First-principles data

Formula, Functional, Remark, "Uncharged-defect formation energy (μ_Co from hcp Co, μ_W from bcc W) [eV]"
Co-for-W substitution in a freestanding 2H-phase WSe2 monolayer, rev-vdW-DF2, not checked against measurements, 2.99